| Crystal | Case | Method | Remark | Result |
|---|---|---|---|---|
| a-InGaZnO (In:Ga:Zn = 2:3:1) | Ga atom (bonded to 4 O at 1.80 to 1.98 Å), quenched sample no. 6, free of defects | LAK on r²SCAN geometries | such values missed their lab check; a learned potential made the glass | quadrupole coupling C_Q of ⁷¹Ga 25.0 MHz |
| amorphous Ga-Zn oxide (Ga:Zn = 1:5) | Ga atom (bonded to 5 O; to 4 O without the defect; 3.79 Å from the defect) at an O vacancy holding one H (charge +1; as H on metal; the missing O was bonded to 1 Ga and 3 Zn; nearest metals Ga at 1.8 Å, Zn at 2.0 Å, Zn at 2.5 Å, Zn at 2.7 Å and Ga at 3.2 Å) | LAK on r²SCAN geometries | such values missed their lab check; a learned potential made the glass; the sign means little, as η is near 1 | quadrupole coupling C_Q of ⁷¹Ga 8.3 MHz |
| Ga-Zn-O in the amorphous phase (Ga:Zn at. ratio 5:1) | Ga atom (bonded to 6 O at 1.91 to 2.10 Å), quenched sample no. 3, free of defects | r²SCAN with semicore states | such values missed their lab check; a learned potential made the glass | quadrupole coupling C_Q of ⁷¹Ga 17.6 MHz |
| amorphous In-Ga oxide (In:Ga = 1:5) | Ga atom (bonded to 4 O at 1.81 to 1.95 Å), defect-free, quenched sample 8 | r²SCAN with semicore states | such values missed their lab check; a learned potential made the glass | quadrupole coupling C_Q of ⁷¹Ga 21.2 MHz |
| a-InGaZnO4 at a low density of 5.53 g/cm³ | Ga atom (bonded to 4 O; 2.77 Å from the defect) at interstitial H (charge -1; as H on metal; nearest metals Ga at 1.5 Å, Ga at 2.7 Å, Ga at 2.8 Å, Ga at 3.2 Å and Zn at 3.3 Å) | HSE06 on r²SCAN geometries | such values missed their lab check; a learned potential made the glass; usually not the lowest form at this charge; includes a lasting rearrangement of the glass | quadrupole coupling C_Q of ⁷¹Ga 17.8 MHz |
| Ga-Zn-O in the amorphous phase (Ga:Zn at. ratio 2:1) | Ga atom (bonded to 4 O; 3.57 Å from the defect) at interstitial H (charge -1; as H on metal; nearest metals Ga at 1.6 Å, Ga at 3.3 Å, Ga at 3.4 Å, Ga at 3.5 Å and Ga at 3.5 Å) | LAK on r²SCAN geometries | such values missed their lab check; a learned potential made the glass; usually not the lowest form at this charge; the sign means little, as η is near 1 | quadrupole coupling C_Q of ⁷¹Ga 14.6 MHz |
| a-InGaZnO (In:Ga:Zn = 1:2:1) | Ga atom (neighbours O at 1.85, 1.86 and 1.87 Å; H at 1.56 Å; nearest metal In at 3.12 Å; 1.56 Å from the defect) at interstitial H (charge -1; as H on metal; nearest metals Ga at 1.6 Å, Zn at 2.6 Å, Ga at 2.8 Å, Zn at 2.9 Å and In at 3.0 Å) | HSE06 on r²SCAN geometries | such values missed their lab check; a learned potential made the glass; usually not the lowest form at this charge; includes a lasting rearrangement of the glass | quadrupole coupling C_Q of ⁷¹Ga -15.5 MHz; field-gradient asymmetry η 0.74 |
| Ga-Zn-O in the amorphous phase (Ga:Zn at. ratio 1:1) | Ga atom (bonded to 4 O; 3.53 Å from the defect) at an O vacancy holding one H (charge +1; as H on metal; the missing O was bonded to 2 Ga and 1 Zn; nearest metals Ga at 1.8 Å, Zn at 2.0 Å, Ga at 2.8 Å, Ga at 3.5 Å and Ga at 3.6 Å) | LAK on r²SCAN geometries | such values missed their lab check; a learned potential made the glass; the sign means little, as η is near 1 | quadrupole coupling C_Q of ⁷¹Ga -27.6 MHz |
| In-Ga-O in the amorphous phase (In:Ga at. ratio 1:2) | Ga atom (bonded to 5 O at 1.84 to 2.22 Å), quenched sample no. 5, free of defects | LAK on r²SCAN geometries | such values missed their lab check; a learned potential made the glass | quadrupole coupling C_Q of ⁷¹Ga -19.2 MHz |
| amorphous In-Ga-Zn oxide (In:Ga:Zn = 2:1:2) | Ga atom (bonded to 4 O; 2.68 Å from the defect) at interstitial H (charge +1; as a hydroxyl; nearest metals Zn at 2.4 Å, Zn at 2.4 Å, In at 2.5 Å, In at 2.6 Å and Ga at 2.7 Å) | HSE06 on r²SCAN geometries | such values missed their lab check; a learned potential made the glass | quadrupole coupling C_Q of ⁷¹Ga 22.6 MHz |
| amorphous Ga2O3 (a-Ga2O3) | Ga atom (bonded to 5 O at 1.86 to 2.02 Å), quenched sample no. 6, free of defects | LAK on r²SCAN geometries | such values missed their lab check; a learned potential made the glass | quadrupole coupling C_Q of ⁷¹Ga -12.0 MHz |
| a-InGaZnO (In:Ga:Zn = 3:2:1) | Ga atom (bonded to 5 O at 1.91 to 1.98 Å), quenched sample no. 3, free of defects | r²SCAN with semicore states | such values missed their lab check; a learned potential made the glass | quadrupole coupling C_Q of ⁷¹Ga 27.0 MHz |
| a-InGaZnO (In:Ga:Zn = 1:4:1) | Ga atom (bonded to 6 O at 1.89 to 2.08 Å), quenched sample no. 7, free of defects | LAK on r²SCAN geometries | such values missed their lab check; a learned potential made the glass; the sign means little, as η is near 1 | quadrupole coupling C_Q of ⁷¹Ga -11.0 MHz |
| a-InGaZnO (In:Ga:Zn = 10:1:1) | Ga atom (bonded to 4 O; 3.91 Å from the defect) at an O vacancy (charge +2; the missing O was bonded to 4 In; nearest metals In at 2.2 Å, In at 2.4 Å, In at 2.7 Å, In at 2.8 Å and In at 3.5 Å) | LAK on r²SCAN geometries | such values missed their lab check; a learned potential made the glass | quadrupole coupling C_Q of ⁷¹Ga -16.0 MHz |
| amorphous In-Ga oxide (In:Ga = 1:1) | Ga atom (bonded to 4 O; 3.81 Å from the defect) at an O vacancy holding one H (charge -1; as H on metal; the missing O was bonded to 1 In and 2 Ga; nearest metals Ga at 1.7 Å, In at 2.0 Å, Ga at 3.0 Å, Ga at 3.5 Å and Ga at 3.5 Å) | LAK on r²SCAN geometries | such values missed their lab check; a learned potential made the glass; it may ionize in a larger cell; metals trap two of the electrons, and in HSE06 such forms are almost never as stable as charge +1; includes a lasting rearrangement of the glass | quadrupole coupling C_Q of ⁷¹Ga -22.7 MHz |
| a-InGaZnO (In:Ga:Zn = 1:3:2) | Ga atom (bonded to 5 O; 3.18 Å from the defect) at an O vacancy with one H 3.8 Å away (charge -1; as H on metal; the missing O was bonded to 3 Ga; the metals nearest to the vacant site are Ga at 1.4 Å, In at 2.1 Å, Zn at 2.4 Å, Ga at 3.3 Å and Ga at 3.4 Å) | HSE06 on r²SCAN geometries | such values missed their lab check; a learned potential made the glass; metals trap two of the electrons, and in HSE06 such forms are almost never as stable as charge +1 | quadrupole coupling C_Q of ⁷¹Ga 21.0 MHz |
| In-Ga-O in the amorphous phase (In:Ga at. ratio 2:1) | Ga atom (bonded to 4 O; to 5 O without the defect; 3.18 Å from the defect) at an O vacancy holding one H (charge -1; as H on metal; the missing O was bonded to 1 In and 2 Ga; nearest metals In at 1.7 Å, Ga at 1.9 Å, Ga at 2.4 Å, In at 3.2 Å and Ga at 3.4 Å) | HSE06 on r²SCAN geometries | such values missed their lab check; a learned potential made the glass; it may ionize in a larger cell; metals trap two of the electrons, and in HSE06 such forms are almost never as stable as charge +1; the sign means little, as η is near 1 | quadrupole coupling C_Q of ⁷¹Ga -19.7 MHz |